Relaxed structures from a DFT study of Sc on Ga's site at the threading mixed (a+c) dislocation in GaN (P63mc)

They can include metastable forms and reference structures, such as a clean host or a free molecule. Learned potentials proposed many of the starting structures, and made any amorphous part.

The defect in the dipole's cell (Ga335N336Sc, charge +1, net moment 1 μB), relaxed in r2SCAN:
672
Lattice="19.2073 -19.3712 2.4399 18.9034 19.3712 -3.2153 0 0 10.3674" pbc="T T T"
N 16.952 11.998 -1.865
N 21.711 9.215 -1.77
N 20.169 11.985 -1.756
N 23.337 11.996 -1.792
N 15.474 14.851 -1.809
N 18.727 14.769 -1.659
N 21.921 14.763 -1.638
Ga 28.043 7.46 -1.485
Ga 13.678 10.163 -1.549
Ga 26.45 10.167 -1.366
N 20.628 17.536 -1.435
N 17.451 17.572 -1.447
Ga 16.893 10.118 -1.273
Ga 15.338 12.947 -1.315
Ga 24.912 7.431 -1.188
Ga 23.299 10.161 -1.175
Ga 24.938 12.917 -1.185
Ga 26.619 4.732 -1.093
Ga 18.547 7.351 -1.136
Ga 21.757 7.39 -1.077
Ga 20.114 10.133 -1.145
Ga 18.574 12.898 -1.128
Ga 21.775 12.907 -1.089
Ga 17.157 15.697 -1.001
Ga 20.336 4.614 -0.904
Ga 23.511 4.652 -0.923
Ga 20.362 15.671 -0.94
Ga 28.563 2.094 -0.784
Ga 25.452 1.919 -0.676
Ga 19.088 18.451 -0.716
Ga 35.373 0.966 -0.637
Ga 32.332 1.105 -0.641
Ga 19.142 1.823 -0.616
Ga 22.299 1.867 -0.62
Ga 30.301 -0.495 -0.478
N 32.582 4.771 -0.413
Ga 21.058 -0.927 -0.287
Ga 24.215 -0.889 -0.309
Ga 27.351 -0.808 -0.316
N 7.08 4.642 -0.282
Ga 12.851 0.538 -0.126
Ga 34.19 3.81 -0.141
N 10.354 4.576 -0.112
N 8.862 7.398 -0.062
Ga 26.211 -3.634 0.033
Ga 9.883 0.841 0.029
Ga 3.573 0.918 0.046
Ga 6.734 0.912 0.036
N 31.313 -4.385 0.131
N 10.523 10.21 0.102
N 12.119 7.326 0.222
Ga 16.793 -3.799 0.316
Ga 29.49 -3.568 0.259
Ga 5.446 3.696 0.26
Ga 8.655 3.664 0.33
Ga 28.021 -6.381 0.364
Sc 31.212 3.419 0.425
N 13.717 4.409 0.404
N 29.657 4.733 0.358
N 13.722 10.181 0.424
Ga 7.21 6.469 0.453
N 28.004 7.45 0.452
Ga 11.927 3.575 0.558
Ga 10.428 6.413 0.64
N 15.33 7.284 0.594
N 26.412 10.176 0.578
Ga 31.275 -6.294 0.733
N 12.202 -4.769 0.721
N 16.917 10.124 0.693
N 15.373 12.971 0.652
Ga 15.397 -6.585 0.828
N 26.618 4.683 0.846
N 18.567 7.331 0.827
N 24.901 7.414 0.758
N 20.116 10.135 0.812
N 23.281 10.165 0.775
N 18.572 12.917 0.832
N 24.895 12.944 0.763
N 10.641 -7.434 0.88
N 17.132 4.504 0.932
Ga 29.635 6.56 0.892
N 21.764 7.374 0.877
Ga 12.081 9.204 0.869
N 21.75 12.928 0.864
N 33.475 -1.637 0.996
N 23.533 4.622 1.028
Ga 13.673 6.288 1.019
N 17.132 15.728 0.96
N 20.323 15.704 1.016
N 20.368 4.581 1.056
Ga 28.026 9.266 1.063
Ga 13.696 12.051 1.077
N 7.549 -7.386 1.236
Ga 13.845 -4.06 1.181
Ga 33.121 -3.536 1.249
N 28.643 1.994 1.172
Ga 15.277 9.172 1.192
N 19.039 18.492 1.237
Ga 12.275 -6.58 1.33
N 9.223 -4.664 1.263
N 35.344 1.029 1.324
N 32.175 1.416 1.302
N 19.172 1.779 1.343
N 22.336 1.834 1.338
N 25.496 1.875 1.283
Ga 26.512 6.535 1.333
Ga 24.881 9.251 1.348
N 16.015 1.634 1.355
Ga 16.953 6.399 1.408
Ga 18.511 9.199 1.407
Ga 16.935 11.98 1.351
Ga 23.341 11.993 1.441
Ga 15.454 14.797 1.401
Ga 10.692 -9.232 1.5
N 6.158 -4.607 1.493
N 30.303 -0.582 1.452
Ga 28.222 3.84 1.451
Ga 23.374 6.482 1.531
Ga 21.718 9.226 1.46
Ga 20.158 11.976 1.47
N 11.201 -1.984 1.561
N 24.247 -0.923 1.646
N 27.38 -0.851 1.637
Ga 15.611 3.506 1.593
Ga 20.191 6.451 1.556
Ga 18.706 14.743 1.562
Ga 21.904 14.746 1.591
N 8.057 -1.849 1.68
N 14.765 -1.367 1.704
N 17.907 -1.059 1.726
N 21.086 -0.966 1.67
Ga 35.15 -0.859 1.742
Ga 25.142 3.738 1.703
Ga 9.162 -6.5 1.777
Ga 10.829 -3.821 1.845
N 4.894 -1.832 1.756
N 12.834 0.569 1.803
Ga 18.813 3.652 1.751
Ga 22 3.7 1.78
N 34.111 3.871 1.803
Ga 17.432 17.531 1.779
Ga 20.604 17.511 1.792
Ga 32.123 -0.591 1.905
N 19.876 -3.752 2.022
N 23.036 -3.712 1.95
N 26.243 -3.673 1.995
N 3.592 0.943 2.001
N 6.756 0.94 1.99
N 9.897 0.883 1.981
Ga 27.125 1.031 2.017
N 23.071 -14.724 2.119
Ga 7.765 -3.707 2.131
Ga 17.672 0.827 2.108
Ga 20.805 0.909 2.087
Ga 23.962 0.95 2.061
Ga 30.237 1.286 2.062
Ga 33.859 2.018 2.128
N 19.906 -14.72 2.183
N 21.624 -6.488 2.189
N 24.818 -6.459 2.175
N 29.505 -3.569 2.203
N 5.467 3.721 2.217
N 21.629 -11.98 2.265
N 24.828 -11.968 2.25
N 23.269 -9.225 2.26
N 26.487 -9.197 2.322
N 28.057 -6.401 2.329
N 16.771 -3.884 2.253
Ga 4.63 -3.691 2.251
Ga 14.655 0.576 2.25
N 8.685 3.7 2.292
N 16.802 -14.656 2.364
N 18.473 -11.967 2.421
N 20.092 -9.247 2.354
N 18.473 -6.54 2.369
Ga 19.556 -1.886 2.443
Ga 22.716 -1.842 2.392
Ga 25.875 -1.796 2.391
Ga 29.029 -1.7 2.386
Ga 12.879 -1.401 2.405
Ga 9.706 -1.002 2.383
Ga 6.521 -0.93 2.448
N 30.95 3.894 2.436
N 7.232 6.49 2.413
Ga 19.621 -18.455 2.518
Ga 16.392 -2.037 2.533
Ga 3.349 -0.924 2.485
N 11.961 3.597 2.516
N 16.932 -9.258 2.611
N 10.464 6.432 2.607
Ga 21.481 -15.683 2.718
N 15.32 -11.941 2.737
N 31.342 -6.291 2.711
Ga 21.492 -4.624 2.692
Ga 24.667 -4.586 2.673
Ga 11.564 1.7 2.714
Ga 2.047 1.848 2.728
Ga 8.386 1.818 2.723
Ga 5.214 1.851 2.708
Ga 18.35 -15.674 2.828
Ga 23.223 -12.907 2.849
Ga 23.236 -7.372 2.845
N 15.338 -6.561 2.767
Ga 27.92 -4.508 2.807
Ga 32.619 4.74 2.78
N 29.538 6.542 2.836
N 12.117 9.199 2.842
Ga 20.062 -12.916 2.933
Ga 21.696 -10.153 2.934
Ga 24.873 -10.126 2.911
Ga 20.087 -7.41 2.948
Ga 26.44 -7.331 2.904
Ga 18.388 -4.685 2.857
Ga 7.1 4.615 2.94
Ga 28.084 -10.114 3.038
N 13.781 -9.241 3.004
N 13.726 -3.78 2.999
N 13.735 6.299 2.997
N 27.968 9.246 3.006
N 13.717 12.067 3.05
Ga 18.55 -10.16 3.11
Ga 29.677 -7.276 3.145
Ga 10.36 4.532 3.1
Ga 16.933 -12.876 3.159
N 12.197 -11.901 3.194
Ga 16.966 -7.441 3.229
N 33.113 -3.523 3.203
Ga 8.85 7.379 3.154
N 15.307 9.172 3.164
N 12.212 -6.527 3.269
Ga 15.317 -4.722 3.325
N 26.448 6.489 3.278
N 24.851 9.233 3.294
Ga 10.488 10.192 3.314
N 16.954 11.995 3.318
Ga 15.406 -10.149 3.435
N 10.636 -9.208 3.439
Ga 31.368 -4.435 3.373
N 28.09 3.745 3.384
N 16.979 6.379 3.374
Ga 12.079 7.298 3.431
N 18.524 9.195 3.368
N 21.71 9.215 3.413
N 20.169 11.985 3.427
N 23.337 11.995 3.391
N 15.477 14.843 3.372
N 15.541 3.52 3.528
N 20.181 6.427 3.512
N 23.338 6.448 3.482
N 18.727 14.768 3.524
N 21.921 14.762 3.546
Ga 13.806 -12.846 3.565
N 25.069 3.681 3.649
Ga 13.757 4.418 3.642
Ga 29.654 4.787 3.583
Ga 13.677 10.161 3.635
Ga 13.837 -7.444 3.664
N 9.103 -6.463 3.72
N 35.102 -0.816 3.693
N 18.77 3.621 3.709
N 21.948 3.655 3.734
Ga 28.034 7.463 3.691
N 20.629 17.534 3.749
N 17.45 17.569 3.738
N 10.734 -3.739 3.781
N 32.077 -0.554 3.832
Ga 15.295 7.289 3.804
Ga 26.448 10.168 3.816
Ga 12.264 -10.112 3.862
Ga 16.893 10.117 3.91
Ga 15.34 12.943 3.867
Ga 12.349 -4.726 3.967
N 20.756 0.86 4.04
N 23.91 0.897 4.016
N 27.094 0.983 3.976
N 30.295 1.397 3.977
Ga 18.547 7.35 4.048
Ga 24.909 7.43 3.995
Ga 20.114 10.133 4.038
Ga 23.298 10.161 4.008
Ga 24.937 12.918 3.998
Ga 10.707 -7.415 4.124
N 7.699 -3.659 4.076
N 17.624 0.788 4.058
N 33.839 2.089 4.067
Ga 17.083 4.555 4.145
Ga 26.606 4.724 4.086
Ga 21.756 7.39 4.106
Ga 18.575 12.897 4.056
Ga 21.775 12.907 4.094
N 4.578 -3.653 4.202
Ga 33.464 -1.731 4.222
N 14.619 0.548 4.183
Ga 17.156 15.694 4.182
Ga 20.362 15.67 4.244
N 22.669 -1.892 4.346
N 25.835 -1.846 4.345
N 28.982 -1.741 4.333
N 12.826 -1.327 4.34
N 9.646 -0.951 4.342
Ga 20.334 4.614 4.28
Ga 23.505 4.651 4.261
N 19.508 -1.939 4.398
N 3.295 -0.883 4.439
N 6.461 -0.884 4.403
Ga 28.581 2.111 4.435
N 19.626 -18.421 4.475
Ga 7.578 -7.388 4.475
Ga 9.253 -4.689 4.507
N 16.391 -2.114 4.484
Ga 35.345 0.973 4.55
Ga 25.452 1.918 4.512
Ga 19.087 18.449 4.466
N 21.445 -4.663 4.644
N 24.645 -4.618 4.633
Ga 32.216 1.264 4.586
Ga 15.988 1.711 4.578
Ga 19.141 1.823 4.567
Ga 22.299 1.867 4.564
N 21.488 -15.66 4.672
Ga 6.153 -4.623 4.728
Ga 30.305 -0.491 4.736
N 11.501 1.783 4.672
N 1.996 1.888 4.681
N 5.168 1.891 4.662
N 8.345 1.866 4.679
N 32.535 4.766 4.75
N 18.328 -15.641 4.779
N 23.231 -12.89 4.803
N 23.22 -7.386 4.799
N 18.315 -4.74 4.802
N 27.923 -4.543 4.777
Ga 11.149 -2.071 4.794
N 20.051 -12.902 4.883
N 21.682 -10.151 4.885
N 24.881 -10.121 4.869
N 20.045 -7.429 4.895
N 26.448 -7.341 4.868
Ga 8.026 -1.882 4.906
Ga 14.736 -1.284 4.941
Ga 17.884 -0.997 4.947
Ga 21.058 -0.928 4.896
Ga 24.217 -0.89 4.875
Ga 27.353 -0.809 4.865
N 7.079 4.642 4.901
N 28.109 -10.111 5.004
Ga 4.867 -1.855 4.984
Ga 34.157 3.8 5.028
N 16.902 -12.86 5.102
N 18.515 -10.161 5.055
N 29.716 -7.286 5.118
Ga 12.851 0.538 5.057
N 10.353 4.576 5.071
N 8.861 7.398 5.121
Ga 18.097 -17.503 5.238
N 16.9 -7.468 5.172
Ga 23.009 -3.68 5.178
Ga 26.211 -3.635 5.218
Ga 9.882 0.841 5.213
Ga 3.57 0.919 5.23
Ga 6.733 0.912 5.22
Ga 23.105 -14.751 5.348
N 15.202 -4.81 5.263
N 31.315 -4.391 5.318
Ga 19.862 -3.712 5.255
N 10.523 10.211 5.286
Ga 19.949 -14.754 5.418
N 15.355 -10.153 5.377
Ga 21.622 -6.463 5.421
Ga 24.799 -6.433 5.401
Ga 29.491 -3.565 5.445
Ga 5.444 3.696 5.443
N 12.118 7.326 5.405
N 13.752 -12.808 5.511
Ga 21.659 -11.99 5.498
Ga 24.838 -11.977 5.476
Ga 23.275 -9.216 5.49
Ga 26.473 -9.193 5.544
Ga 28.021 -6.382 5.549
Ga 16.793 -3.799 5.499
Ga 8.654 3.664 5.513
N 29.555 4.812 5.504
Ga 16.845 -14.7 5.612
Ga 20.118 -9.238 5.591
N 13.764 -7.475 5.604
Ga 18.495 -6.509 5.61
N 13.717 4.409 5.588
Ga 7.21 6.469 5.636
N 27.979 7.475 5.632
N 13.721 10.181 5.608
Ga 18.523 -11.985 5.659
Ga 11.927 3.575 5.741
N 12.197 -10.125 5.803
Ga 10.428 6.413 5.824
N 15.329 7.283 5.778
N 26.404 10.186 5.76
N 15.376 12.964 5.835
Ga 16.983 -9.263 5.851
Ga 31.275 -6.298 5.917
N 12.202 -4.768 5.905
Ga 31.201 4.097 5.916
N 24.892 7.42 5.941
N 16.917 10.122 5.876
N 24.893 12.948 5.947
Ga 15.399 -11.962 5.973
Ga 15.397 -6.584 6.011
N 26.598 4.695 6.03
N 18.566 7.33 6.011
N 20.115 10.135 5.995
N 23.277 10.168 5.958
N 18.572 12.916 6.016
N 21.749 12.929 6.048
N 10.639 -7.431 6.064
N 17.131 4.504 6.116
Ga 29.607 6.63 6.089
N 21.761 7.375 6.06
Ga 12.081 9.204 6.053
N 17.134 15.723 6.143
Ga 13.842 -9.262 6.246
N 33.473 -1.659 6.184
N 20.365 4.581 6.24
N 23.526 4.624 6.213
Ga 13.673 6.287 6.203
N 20.324 15.703 6.2
Ga 28.016 9.285 6.251
Ga 13.696 12.051 6.26
Ga 12.262 -11.911 6.437
N 7.549 -7.386 6.418
N 9.223 -4.663 6.447
Ga 13.845 -4.06 6.364
Ga 33.122 -3.548 6.425
N 28.656 2.033 6.388
Ga 15.277 9.172 6.375
N 19.04 18.491 6.42
Ga 12.274 -6.579 6.513
N 35.363 1.025 6.506
N 32.247 1.342 6.523
N 16.015 1.634 6.539
N 19.172 1.779 6.527
N 22.337 1.834 6.522
N 25.498 1.879 6.469
Ga 26.499 6.544 6.519
Ga 24.877 9.255 6.532
Ga 16.936 11.977 6.535
Ga 28.195 3.861 6.637
Ga 16.952 6.399 6.592
Ga 18.51 9.198 6.591
Ga 21.716 9.227 6.643
Ga 23.339 11.995 6.625
Ga 15.46 14.785 6.585
Ga 10.688 -9.229 6.682
N 6.158 -4.607 6.676
N 11.201 -1.983 6.744
N 30.28 -0.484 6.659
Ga 20.189 6.451 6.739
Ga 23.369 6.483 6.715
Ga 20.158 11.976 6.653
Ga 18.707 14.741 6.746
N 24.246 -0.923 6.829
N 27.371 -0.848 6.811
Ga 15.61 3.506 6.776
Ga 21.904 14.746 6.775
N 4.895 -1.832 6.939
N 8.057 -1.848 6.863
N 14.765 -1.367 6.888
N 17.907 -1.059 6.909
N 21.085 -0.966 6.853
Ga 35.144 -0.86 6.921
Ga 18.812 3.651 6.935
Ga 25.133 3.739 6.886
Ga 9.161 -6.499 6.961
Ga 10.829 -3.82 7.029
N 12.834 0.569 6.987
Ga 21.996 3.699 6.964
N 34.141 3.874 6.967
Ga 17.434 17.527 6.96
Ga 20.604 17.51 6.976
N 23.036 -3.711 7.134
Ga 32.107 -0.587 7.052
N 18.044 -17.458 7.189
N 19.876 -3.751 7.206
N 26.244 -3.669 7.179
N 3.595 0.942 7.185
N 6.758 0.94 7.174
N 9.898 0.883 7.164
Ga 23.967 0.951 7.243
Ga 27.151 1.035 7.18
N 23.068 -14.724 7.302
Ga 7.765 -3.706 7.314
Ga 17.672 0.827 7.292
Ga 20.806 0.909 7.27
Ga 30.39 1.542 7.263
Ga 33.873 2.024 7.292
N 19.897 -14.721 7.367
N 21.628 -11.98 7.448
N 24.827 -11.967 7.434
N 23.269 -9.224 7.443
N 21.624 -6.488 7.373
N 24.818 -6.458 7.359
N 16.772 -3.883 7.436
Ga 4.63 -3.691 7.434
N 29.51 -3.543 7.386
Ga 14.655 0.575 7.434
N 5.469 3.721 7.401
N 20.092 -9.247 7.538
N 26.488 -9.195 7.506
N 28.059 -6.393 7.514
Ga 29.038 -1.656 7.549
N 8.686 3.7 7.476
N 16.779 -14.654 7.552
N 18.472 -11.968 7.604
N 18.474 -6.539 7.553
Ga 19.556 -1.886 7.627
Ga 22.715 -1.841 7.575
Ga 25.876 -1.79 7.575
Ga 12.879 -1.401 7.588
Ga 9.706 -1.002 7.566
Ga 6.521 -0.93 7.631
N 7.233 6.49 7.596
Ga 19.612 -18.452 7.702
Ga 16.392 -2.037 7.716
Ga 3.349 -0.924 7.668
N 11.961 3.597 7.7
N 31.079 3.752 7.738
N 16.934 -9.257 7.794
N 10.464 6.432 7.791
Ga 21.476 -15.683 7.901
N 15.328 -11.937 7.917
N 15.339 -6.559 7.95
N 31.342 -6.29 7.895
Ga 21.492 -4.624 7.875
Ga 24.668 -4.585 7.856
Ga 11.565 1.7 7.897
Ga 2.051 1.848 7.91
Ga 8.386 1.818 7.906
Ga 5.215 1.851 7.891
Ga 18.336 -15.673 8.01
Ga 23.222 -12.907 8.032
Ga 23.237 -7.372 8.028
Ga 18.388 -4.684 8.041
Ga 27.927 -4.493 7.986
Ga 32.708 4.709 8.046
N 29.548 6.547 8.029
N 12.117 9.2 8.025
Ga 20.061 -12.917 8.117
Ga 21.696 -10.153 8.118
Ga 24.874 -10.125 8.095
Ga 20.088 -7.41 8.132
Ga 26.442 -7.326 8.087
Ga 7.101 4.615 8.123
Ga 28.084 -10.113 8.222
N 13.784 -9.237 8.186
N 13.727 -3.78 8.183
N 13.735 6.299 8.181
N 27.97 9.245 8.192
N 13.717 12.07 8.233
Ga 16.936 -12.878 8.347
Ga 18.551 -10.16 8.294
Ga 29.677 -7.274 8.329
Ga 10.36 4.532 8.284
Ga 8.851 7.38 8.338
N 15.307 9.173 8.348
N 12.194 -11.888 8.378
Ga 16.967 -7.44 8.413
N 33.123 -3.543 8.384
N 12.212 -6.525 8.452
Ga 15.317 -4.72 8.509
N 26.452 6.493 8.462
N 24.851 9.234 8.478
Ga 10.489 10.193 8.498
Ga 15.411 -10.141 8.62
N 10.633 -9.203 8.623
Ga 31.366 -4.432 8.552
N 28.131 3.778 8.589
N 16.979 6.38 8.558
Ga 12.08 7.298 8.615
N 18.524 9.196 8.552
Ga 13.822 -12.799 8.745
N 15.542 3.52 8.712
Ga 29.735 4.784 8.735
N 20.181 6.427 8.697
N 23.341 6.449 8.666
Ga 13.839 -7.44 8.848
N 25.083 3.686 8.834
Ga 13.757 4.418 8.826
N 9.102 -6.461 8.904
N 35.099 -0.824 8.875
N 18.771 3.621 8.893
N 21.953 3.656 8.919
Ga 12.265 -10.096 9.048
N 10.734 -3.738 8.964
N 32.063 -0.631 8.997
Ga 15.295 7.289 8.988
N 27.087 0.979 9.143
Ga 12.349 -4.724 9.15
N 17.625 0.788 9.241
N 20.756 0.861 9.224
N 23.91 0.899 9.199
N 30.359 1.443 9.241
N 33.869 2.079 9.248
Ga 10.707 -7.41 9.309
N 7.698 -3.658 9.26
Ga 17.084 4.555 9.329
N 4.577 -3.652 9.386
Ga 33.476 -1.776 9.388
N 14.619 0.548 9.367
N 22.668 -1.891 9.53
N 25.833 -1.844 9.531
N 28.969 -1.73 9.503
N 12.826 -1.327 9.524
N 9.646 -0.951 9.526
N 19.507 -1.939 9.581
N 3.295 -0.883 9.622
N 6.461 -0.883 9.587
N 19.633 -18.423 9.657
Ga 7.574 -7.381 9.66
Ga 9.253 -4.687 9.691
N 16.391 -2.114 9.667
N 21.445 -4.663 9.828
N 24.645 -4.617 9.816
Ga 15.989 1.711 9.762
N 5.169 1.891 9.846
N 21.494 -15.66 9.854
Ga 6.152 -4.621 9.912
N 11.502 1.783 9.856
N 2.001 1.888 9.864
N 8.346 1.867 9.863
N 18.344 -15.643 9.959
N 23.232 -12.89 9.987
N 23.22 -7.386 9.983
N 18.314 -4.741 9.986
N 27.923 -4.54 9.957
Ga 11.149 -2.07 9.978
N 20.053 -12.901 10.066
N 21.682 -10.15 10.069
N 24.881 -10.121 10.052
N 20.045 -7.429 10.079
N 26.449 -7.34 10.051
Ga 8.026 -1.882 10.09
Ga 14.736 -1.284 10.125
Ga 17.884 -0.998 10.131
N 18.516 -10.16 10.238
N 28.11 -10.11 10.188
Ga 4.868 -1.854 10.167
N 16.907 -12.858 10.287
N 29.716 -7.284 10.302
Ga 18.106 -17.505 10.416
N 16.9 -7.47 10.356
N 15.202 -4.811 10.446
Ga 19.861 -3.712 10.439
Ga 23.009 -3.679 10.361
Ga 23.108 -14.75 10.531
Ga 19.957 -14.754 10.601
N 15.355 -10.157 10.561
Ga 21.623 -6.462 10.605
Ga 24.799 -6.433 10.585
N 13.755 -12.837 10.682
Ga 21.66 -11.99 10.681
Ga 24.839 -11.977 10.66
Ga 23.275 -9.215 10.673
Ga 26.474 -9.192 10.727
Ga 16.864 -14.702 10.786
Ga 18.526 -11.983 10.844
Ga 20.119 -9.238 10.775
N 13.764 -7.476 10.787
Ga 18.495 -6.51 10.794
N 12.201 -10.13 10.986
Ga 16.983 -9.265 11.037
Ga 15.396 -11.968 11.163
Ga 13.844 -9.263 11.432
Ga 12.282 -11.917 11.625
N 18.058 -17.458 12.371
